Computed values

Task: estimate the PBE0-D3(BJ)//ωB97X-D3(BJ) result for the gas-phase dissociative electron attachment e⁻ + Te(vinyl)2 → Te(vinyl) + C2H3⁻ (remark: not checked against measurements).
Answer: thermochemical reaction threshold ΔE(0 K) 2.06 eV

Task: estimate the PBE0-D3(BJ)//ωB97X-D3(BJ) result for the gas-phase dissociative electron attachment e⁻ + Bi(OtBu)3 → Bi(OtBu)2 + OtBu⁻ (remark: not checked against measurements).
Answer: thermochemical reaction threshold ΔE(0 K) 1.04 eV

Q: What does CCSD(T)//ωB97X-D3(BJ) give for the formation of the SH⁺/O⁻ ion pair in electron collisions with free S(O)H molecules (remark: not checked against measurements)?
A: The thermochemical reaction threshold ΔE(0 K) is 13.06 eV.

Task: estimate the r2SCAN-D4//ωB97X-D3(BJ) result for the gas-phase dissociative ionization e⁻ + ZrCl3(acac) → ZrCl2(acac) + Cl⁺ + 2 e⁻ (acac: acetylacetonato) (remark: not checked against measurements).
Answer: thermochemical reaction threshold ΔE(0 K) 17.14 eV

Q: What does ωB97M-V//ωB97X-D3(BJ) give for the gas-phase ion-pair formation e⁻ + ZnMe(iBu) → Zn(iBu)⁺ + CH3⁻ + e⁻ (remark: not checked against measurements)?
A: The thermochemical reaction threshold ΔE(0 K) is 9.82 eV.

Q: What does B2GP-PLYP-D3(BJ)//ωB97X-D3(BJ) give for dissociative electron attachment to gas-phase CF3CHFCF3 yielding F⁻ and CF3CHFCF2 (parent molecule: 1,1,1,2,3,3,3-heptafluoropropane) (remark: not checked against measurements)?
A: The thermochemical reaction threshold ΔE(0 K) is 1.83 eV.

Q: What does PBE0-D3(BJ)//ωB97X-D3(BJ) give for the formation of the As(OH)⁺/O⁻ ion pair in electron collisions with free AsO(OH) molecules (remark: not checked against measurements)?
A: The thermochemical reaction threshold ΔE(0 K) is 12.51 eV.

Q: What does ωB97M-V//ωB97X-D3(BJ) give for the gas-phase dissociative ionization e⁻ + GaBr3(py) → GaBr3 + pyridine⁺ + 2 e⁻ (py: pyridine) (remark: not checked against measurements)?
A: The thermochemical reaction threshold ΔE(0 K) is 10.52 eV.

Q: What does B2GP-PLYP-D3(BJ)//ωB97X-D3(BJ) give for the dissociative (e,2e) reaction of gas-phase PbH yielding Pb⁺ and atomic H (remark: not checked against measurements)?
A: The thermochemical reaction threshold ΔE(0 K) is 8.81 eV.

Task: estimate the CCSD(T)//ωB97X-D3(BJ) result for the gas-phase ion-pair formation e⁻ + SiH3(CH2tBu) → SiH2(CH2tBu)⁺ + H⁻ + e⁻ (remark: not checked against measurements).
Answer: thermochemical reaction threshold ΔE(0 K) 9.97 eV

Q: What does ωB97M-V//ωB97X-D3(BJ) give for the gas-phase dissociative electron attachment e⁻ + Hmmp → mmp⁻ + H (parent molecule: 1-methoxy-2-methyl-2-propanol, mmp: 1-methoxy-2-methyl-2-propoxyl radical) (remark: not checked against measurements)?
A: The thermochemical reaction threshold ΔE(0 K) is 2.56 eV.

Task: estimate the PBE0-D3(BJ)//ωB97X-D3(BJ) result for the gas-phase dissociative electron attachment e⁻ + Ni(CO)(CNMe) → Ni(CO) + CNMe⁻ (as loosely held pieces) (CNMe: methyl isocyanide) (remark: not checked against measurements).
Answer: thermochemical reaction threshold ΔE(0 K) 2.44 eV

Q: What does CCSD(T)//ωB97X-D3(BJ) give for the gas-phase dissociative electron attachment e⁻ + BMe2Et → BMe2 + C2H5⁻ (remark: not checked against measurements)?
A: The thermochemical reaction threshold ΔE(0 K) is 4.49 eV.

Task: estimate the CCSD(T)//ωB97X-D3(BJ) result for dissociative electron attachment to gas-phase C2H4 yielding H⁻ and C2H3 (parent molecule: ethylene) (remark: not checked against measurements).
Answer: thermochemical reaction threshold ΔE(0 K) 3.98 eV

Task: estimate the r2SCAN-D4//ωB97X-D3(BJ) result for the gas-phase dissociative electron attachment e⁻ + MeOH → CH3 + OH⁻ (parent molecule: methanol) (remark: not checked against measurements).
Answer: thermochemical reaction threshold ΔE(0 K) 2.00 eV

Task: estimate the PBE0-D3(BJ)//ωB97X-D3(BJ) result for the gas-phase dissociative electron attachment e⁻ + RuCpCl → RuCl + Cp⁻ (remark: not checked against measurements).
Answer: thermochemical reaction threshold ΔE(0 K) 2.54 eV

Task: estimate the CCSD(T)//ωB97X-D3(BJ) result for the gas-phase dissociative electron attachment e⁻ + SbH2(SMe) → SbH2⁻ + SMe (remark: not checked against measurements).
Answer: thermochemical reaction threshold ΔE(0 K) 1.00 eV

Task: estimate the PBE0-D3(BJ)//ωB97X-D3(BJ) result for the ionizing electron–C2H5Br collision in the gas phase that yields the CH2Br cation, a neutral CH3 fragment and 2 free electrons (parent molecule: bromoethane).
Answer: thermochemical reaction threshold ΔE(0 K) 12.44 eV

Q: What does PBE0-D3(BJ)//ωB97X-D3(BJ) give for the gas-phase dissociative ionization e⁻ + InFI2 → InI2 + F⁺ + 2 e⁻ (remark: not checked against measurements)?
A: The thermochemical reaction threshold ΔE(0 K) is 21.70 eV.

Q: What does ωB97M-V//ωB97X-D3(BJ) give for the gas-phase dissociative ionization e⁻ + SeH(OiPr) → SeH⁺ + OiPr + 2 e⁻ (remark: not checked against measurements)?
A: The thermochemical reaction threshold ΔE(0 K) is 11.93 eV.

Task: estimate the PBE0-D3(BJ)//ωB97X-D3(BJ) result for the gas-phase dissociative electron attachment e⁻ + MoCpBr → MoBr + Cp⁻ (remark: not checked against measurements).
Answer: thermochemical reaction threshold ΔE(0 K) 1.95 eV

Task: estimate the CCSD(T)//ωB97X-D3(BJ) result for the gas-phase EI fragmentation MoOClBr + e⁻ → [MoOBr]⁺ + Cl + 2e⁻ (remark: not checked against measurements; some of this molecule's thresholds have a large triples correction).
Answer: thermochemical reaction threshold ΔE(0 K) 12.59 eV

Task: estimate the B2GP-PLYP-D3(BJ)//ωB97X-D3(BJ) result for dissociative electron attachment to gas-phase IrI(CO) yielding I⁻ and Ir(CO) (remark: not checked against measurements; a ground state's spin is unsure).
Answer: thermochemical reaction threshold ΔE(0 K) -0.69 eV

Task: estimate the r2SCAN-D4//ωB97X-D3(BJ) result for dissociative ionization of gaseous CHF2CHF2 into CHF2CF2 + H⁺ + 2 e⁻ by electron impact (parent molecule: 1,1,2,2-tetrafluoroethane).
Answer: thermochemical reaction threshold ΔE(0 K) 17.74 eV

Q: What does CCSD(T)//ωB97X-D3(BJ) give for the gas-phase dissociative ionization e⁻ + BFCl2 → BCl2⁺ + F + 2 e⁻ (remark: not checked against measurements)?
A: The thermochemical reaction threshold ΔE(0 K) is 14.43 eV.

Task: estimate the B2GP-PLYP-D3(BJ)//ωB97X-D3(BJ) result for the gas-phase dissociative electron attachment e⁻ + ZnCl(hfac) → Zn(hfac) + Cl⁻ (hfac: hexafluoroacetylacetonato) (remark: not checked against measurements).
Answer: thermochemical reaction threshold ΔE(0 K) 0.87 eV

Task: estimate the PBE0-D3(BJ)//ωB97X-D3(BJ) result for the gas-phase dissociative electron attachment e⁻ + CClBr2I → CClBrI⁻ + Br (remark: not checked against measurements).
Answer: thermochemical reaction threshold ΔE(0 K) 0.01 eV

Task: estimate the CCSD(T)//ωB97X-D3(BJ) result for dissociative electron attachment to gas-phase BF3(OH2) yielding F⁻ and BF2(OH2) (remark: not checked against measurements).
Answer: thermochemical reaction threshold ΔE(0 K) 4.08 eV

Q: What does CCSD(T)//ωB97X-D3(BJ) give for AsH(g) + e⁻ → As⁻(g) + H(g) (remark: not checked against measurements)?
A: The thermochemical reaction threshold ΔE(0 K) is 1.97 eV.

Task: estimate the r2SCAN-D4//ωB97X-D3(BJ) result for the gas-phase dissociative ionization e⁻ + Me2NNH2 → NMe2 + NH2⁺ + 2 e⁻ (parent molecule: 1,1-dimethylhydrazine).
Answer: thermochemical reaction threshold ΔE(0 K) 13.32 eV

Q: What does ωB97M-V//ωB97X-D3(BJ) give for the gas-phase dissociative ionization e⁻ + GeMe3(NH2) → GeMe3⁺ + NH2 + 2 e⁻ (remark: not checked against measurements)?
A: The thermochemical reaction threshold ΔE(0 K) is 10.02 eV.

Q: What does PBE0-D3(BJ)//ωB97X-D3(BJ) give for the gas-phase dissociative electron attachment e⁻ + W(SiMe3)F5 → WF5 + SiMe3⁻ (remark: not checked against measurements)?
A: The thermochemical reaction threshold ΔE(0 K) is 1.18 eV.